When Sr2MnO4 (space group I4/mmm) is calculated with LDA (remark: not the ground state), the highest spin magnetic moment among all atomic sites is 2.555 μ_B. In experiments on it, the ordered moment is 2.42 μB (K2NiF4 type, for Mn, along c, neutron diffraction).
When monoclinic Gd2O3 (-3.6% biaxial strain in the (001) plane, other dimensions held) is calculated with r2SCAN, the highest spin magnetic moment among all atomic sites is 6.749 μ_B.
When NbMo2ReS8 (space group P3m1) (-3% biaxial strain in the (0001) plane) is calculated with r²SCAN+rVV10 (remark: doubtful), the highest spin magnetic moment among all atomic sites is 0.590 μ_B.
We ran PBEsol on CoZnO3 (space group R-3) (+1% uniaxial strain along [0001], other dimensions held) and found that its highest spin magnetic moment among all atomic sites is 0.659 μ_B, its total energy per atom referenced to zero strain is 0.358 meV atom⁻¹ and its stress along the uniaxial loading direction (positive for tension) is 2.455 GPa.
When LiMnZr2F11 (space group C2/m) is calculated with PBE+U, the highest spin magnetic moment among all atomic sites is 4.690 μ_B.
We ran LDA on ZnMn2O4 (space group Imma) (+0.5% biaxial strain in the (001) plane) and found that its highest spin magnetic moment among all atomic sites is 4.482 μ_B.
We ran PBEsol+U on a free-standing 2D crystal of CuCl2 (+3% uniaxial strain in its plane, at right angles to a shortest lattice vector) (remark: doubtful: it relaxed to a cell whose proportions differ from the given one's by over 8%) and found that its highest spin magnetic moment among all atomic sites is 0.556 μ_B, its total energy per atom referenced to zero strain is 0.992 meV atom⁻¹ and its uniaxial stress as force per unit width (positive for tension) is 0.320 N/m.
When WMn4Co10Ge5 (space group R-3m) is calculated with PBE, the highest spin magnetic moment among all atomic sites is 3.220 μ_B.
When MnFe2Nb2O8 (space group C2/c) is calculated with r2SCAN, the highest spin magnetic moment among all atomic sites is 4.520 μ_B.
We ran r²SCAN+rVV10 on CrPCl (space group P3m1) (on the lattice of CrAsCl) and found that its highest spin magnetic moment among all atomic sites is 2.634 μ_B.
When Mg3CuO4 (space group P2/m) is calculated with HSE06, the highest spin magnetic moment among all atomic sites is 0.785 μ_B.
We ran PBE+U on BaFeVF7 (space group C2) and found that its highest spin magnetic moment among all atomic sites is 3.780 μ_B.